Simulation summary

formula & space group & system & method & remark & result \\
\hline
monoclinic Cu2SiS3 & Cc & +5.4% shear strain between [010] and [100] & r2SCAN & without LO-TO splitting & maximum zone-center phonon frequency (no LO-TO splitting) 558 1/cm \\
ordered Ga0.5Al0.5As0.5Sb0.5 & R3m & -3% biaxial strain in the (0001) plane, other dimensions held & r2SCAN & doubtful: the gap is so narrow that the bands may be crossed or inverted & computed electronic band gap 0.03 eV \\
Pt2Ta & Immm & - & WC & - & ΔH_f -0.77 eV atom⁻¹ \\
Pt3PdZr4Ge4 & P-43m & - & PET-MAD-S 1.6 (machine-learned potential) & - & min. optical phonon freq. at Γ (imag. as negative) 92.81 1/cm \\
Zn2NH & R-3m & - & PET-OMAD-S (machine-learned potential) & - & ΔH_f 0.28 eV atom⁻¹ \\
Ga2ZnCaSi & Imm2 & - & AM05 & doubtful: it includes the strain energy of another functional's geometry & ΔH_f -0.35 eV atom⁻¹ \\
ordered In0.25Al0.75P0.25Sb0.75 & R3m & -3% uniaxial strain along [11-20] & optPBE-vdW & doubtful: the gap is so narrow that the bands may be crossed or inverted & computed electronic band gap 0.08 eV \\
ordered CaHf0.5Zr0.5P2 & P2/m & - & LAK & doubtful: it includes the strain energy of another functional's geometry & ΔH_f -1.40 eV atom⁻¹ \\
Pb2Fe & Fmmm & - & EAM (force field) & - & cell volume per atom 23.3 Å³/atom \\
Pb4AtI7 & Cm & - & HSE06 & doubtful: it includes the strain energy of another functional's geometry & formation energy referenced to the P63mc phases of PbAt2 and PbI2 0.256 meV/atom \\
ZnLi2GeTe4 & I-4 & - & PBEsol & - & bulk modulus B_0 29 GPa \\
Pt2Mo3Fe3 & R32 & - & PBEsol & - & isotropic aggregate V_S 2.437 km s⁻¹; Debye temperature (elastic) 342.4 K \\